diamond cubic elemental silicon, Co at a substitutional site (CoSi), charge 0, spin 1/2, about C3v symmetry, nucleus: Co with 4 Si at 2.31 to 2.33 Å, part of the defect and with the most spin by r²SCAN on HSE06 geometries (remark: not checked against measurements; not fully relaxed; may be spin-contaminated) => quadrupolar coupling constant CQ of ⁵⁹Co -68.4 MHz